Computed values

Formula & Space group & System & Theory & Remark & Ionization energy [eV] \\
\hline
InAl$_{2}$P$_{2}$As (100) surface & I$\bar{4}$m2, no. 119 & 8.0 Å thin film & BEEF-vdW & - & 5.66 \\
NaTlO$_{2}$ (101) surface & I4$_{1}$/amd, no. 141 & 8.5 Å thin film & GGA-PBEsol & - & 4.76 \\
Pb$_{3}$S$_{2}$Br$_{2}$ (001) surface & C2/m, no. 12 & 7.6 Å thin film & HSE & - & 6.04 \\
InGaS2Se & Cmc21 & sheet, 3 layers & SCAN+rVV10 & doubtful: the cell may not be fully relaxed & 6.68 \\
SnZnS2 & P63mc & sheet, 1 layer & r2SCAN+rVV10 & doubtful & 4.27 \\
Re$_{2}$S$_{3}$Se & P$\bar{1}$, no. 2 & two-dimensional structure, thickness of 2 layers & HSE06+D3(BJ) & - & 6.13 \\
CuIrS$_{2}$ (100) surface & C2/m, no. 12 & 17.5 Å thin film & HSE & - & 4.44 \\
orthorhombic CaPbO$_{3}$ (001) surface & - & 5.7 Å thin film & GGA-PBEsol & - & 5.33 \\
Cu2CdSiSSe3 & Cm & (010) surface, 11.9 Å film & N12-SX & - & 5.94 \\
Zr3Se4Te2 & C2/m & sheet, 2 layers & r²SCAN & - & 5.23 \\
BaRhTeO$_{6}$ (11$\bar{2}$0) surface & P312, no. 149 & 10.5 Å thin film & GGA-PBEsol & - & 5.63 \\
Ga$_{3}$Al$_{2}$P$_{2}$Sb$_{3}$ (010) surface & Cm, no. 8 & 6.2 Å thin film & r²SCAN & - & 5.20 \\